Calculated properties

| crystal | theory | remark | log10 of the high-pressure-limit rate constant (cm³ molecule⁻¹ s⁻¹) at 100 °C | log10 of the high-pressure-limit rate constant (cm³ molecule⁻¹ s⁻¹) at 200 °C | log10 of the high-pressure-limit rate constant (cm³ molecule⁻¹ s⁻¹) at 300 °C | log10 of the high-pressure-limit rate constant (cm³ molecule⁻¹ s⁻¹) at 400 °C |
|---|---|---|---|---|---|---|
| gas-phase protolysis NiCp2 + CH3CH2OH → Ni(CH3CH2O)Cp + CpH | transition-state theory with Eckart tunneling on r2SCAN-D4//ωB97X-D3(BJ) | the same calculation in ωB97M-V missed its lab check on rates | -25.5 | -23.1 | -21.5 | -20.4 |